Computed values

cubic CaSiO3 perovskite (space group Pm-3m), +2% uniaxial strain along [001] by HSE06 hybrid DFT -> lowest optical-branch frequency at the BZ center (negative for an imaginary mode) 210.5 cm-1
HfAg2In (space group F-43m, No. 216) by SCAN -> cell volume per atom 19 Å³ per atom
K2BaSrSb2 (space group P-4m2, No. 115) by DFT (PBEsol) -> bulk modulus 22 GPa
211 MAX phase vanadium aluminum carbide, +4.5% uniaxial deformation along [1-100] by r2SCAN meta-GGA -> average lateral strain -0.914 %
Sr3CaS4 (space group Cmmm, No. 65) by r2SCAN meta-GGA -> calculated lowest direct band-gap energy E_dir 2.869 eV
PrCo2B2 (space group I4/mmm, No. 139) by HSE06 hybrid DFT -> D(E) averaged from about 0.4 eV below to about 0.4 eV above EF 0.254 states/eV per atom, electron spin polarization in an energy window around EF 10.20 %, largest local spin magnetic moment μ_spin 1.978 Bohr magnetons
Sc2SbBi (space group P63/mmc), at 1 GPa by HSE06 hybrid DFT -> cell volume per atom 26 Å³ per atom
RuB (space group P-6m2), +1% biaxial strain in the (10-10) plane by SG4 -> cell volume per atom 10 Å³ per atom
Ni2In (space group Fd-3m, No. 227), cell parameters taken from Cu2In by HISS (remark: doubtful: the run may have ended in a false, metastable or unconverged electronic or spin state; without LO-TO splitting) -> ω_max(Γ) 302 cm-1
Zr3MnO (space group Pm-3m) by DFT-LDA -> net spin moment 0.5 μ_B/atom
Cs3TaS2Se2 (space group Fmm2, No. 42), (001) biaxial strain, ε = -1% by DD-r2SCANH -> calculated electronic band gap 4.6 eV
CuCdInS3 (space group Cm, No. 8) by SevenNet-l3i5 (machine-learned potential) -> cell volume per atom 23 Å³ per atom
InGa5P4As2 (space group P3m1, No. 156) by GFN1-xTB (tight binding) -> elastic stiffness coefficient c44 28.86 GPa, Hill-averaged Poisson ratio 0.283, HV (empirical estimate) 5.052 GPa, vL (polycrystal) 5.020 km/s, S-wave velocity of the polycrystalline material 2.762 km/s, θD^el 321.1 K
SnB2TiS6 (space group R-3, No. 148) by DFT-LDA -> calculated electronic band gap 0.0 eV
Ti6Zn2AlIn3 (space group I4mm, No. 107) by HSE12s -> cell volume per atom 17 Å³ per atom
SnSiGe2 (space group Pmn21, No. 31) by HSE06 hybrid DFT -> formation energy referenced to the Pmna phases of SnGe and SiGe 34.75 meV per atom
Ti2CSi MAX phase by HISS -> cell volume per atom 13 Å³ per atom
chalcopyrite CdSnSb2, (100) biaxial strain, ε = +2.4% by N12-SX -> calculated electronic band gap 0.0 eV
BaCaCu2P2 (space group P-3m1) by PET-OMat-S (machine-learned potential) (remark: without LO-TO splitting) -> ω_max(Γ) 251 cm-1
Y2SSe2 (space group Immm) by r2SCAN meta-GGA -> heat of formation -2.3 eV/atom
O (space group C2/m) by rVV10 -> lowest optical-branch frequency at the BZ center (negative for an imaginary mode) 32.44 cm-1
NiAs-type barium oxide by SG4 -> lowest optical-branch frequency at the BZ center (negative for an imaginary mode) 80.58 cm-1, direction-averaged optical dielectric constant 4.686, mean long-wavelength refractive index 2.165, birefringence n∥ − n⊥ relative to the optic axis 0.060; vs experiment: BaO (Fm-3m): electronic permittivity 3.9 (square of refractive index), refractive index 1.98 (at 589.3 nm, 293 K)
ScBr2Cl (space group C2/m, No. 12) by r2SCAN+D3(BJ) -> reciprocal of the direction-averaged inverse hole effective mass 1.161 m₀, frequency of the highest optical mode at Γ in the computed cell 326.2 cm-1
CuInSSe (space group I212121) by DFT-LDA (remark: without LO-TO splitting) -> ω_max(Γ) 311 cm-1
Rb2AsF5 (space group I4mm) by DFT-LDA -> calculated lowest direct band-gap energy E_dir 5.130 eV
LaBN2 (space group R-3m, No. 166), (10-10) biaxial strain, ε = -2.25% by HSE06 hybrid DFT -> calculated electronic band gap 3.6 eV
ZrTiGe2O8 (space group C222) by DFT (PBEsol) -> cell volume per atom 12 Å³ per atom
TiAuGa (space group F-43m, No. 216), (001) biaxial strain, ε = -3.6% by PBEsol on HSE06 bands+SOC -> isotropic average of the electron mobility at room temperature 228.6 cm²/(V s), mean electron mobility in the plane of strain at room temperature 224.0 cm²/(V s), electron drift mobility at room temperature, perpendicular to the strain plane 237.8 cm²/(V s), 300 K hole mobility μp, avg. over crystal directions 127.1 cm²/(V s), μp (∥ strained plane, avg., 300 K) 160.1 cm²/(V s), out-of-plane hole mobility at room temperature (normal to the strain plane) 61.09 cm²/(V s)
Ba3MgO4 (space group Cmmm) by PBEsol+D3 (remark: without LO-TO splitting) -> ω_max(Γ) 468 cm-1
Li3Ga (space group Fm-3m, No. 225) by r2SCAN meta-GGA -> lowest optical-branch frequency at the BZ center (negative for an imaginary mode) 204.2 cm-1
NaAgGa2Te4 (space group I-4, No. 82), (001) biaxial strain, ε∥ = -2.25%, ε⊥ = 0 by r2SCAN meta-GGA -> calculated lowest direct band-gap energy E_dir 1.352 eV
TiMo3S5Se3 (space group P3m1), on the lattice of TiSn3S5Se3 by DFT (PBEsol) -> net spin moment 0.0 μ_B/atom